First-principles data

Cs₂Rb₄Au₆SbAs₃ (Pm)
functional: N12
energy relative to the composition-weighted average of CsRb₂Au₃Sb₂ and CsRb₂Au₃As₂ in their R-3m forms: 2.407 meV atom⁻¹

CsRb₂Au₃SbAs (Cm)
functional: AM05
energy relative to the composition-weighted average of CsRb₂Au₃Sb₂ and CsRb₂Au₃As₂ in their R-3m forms: 1.308 meV atom⁻¹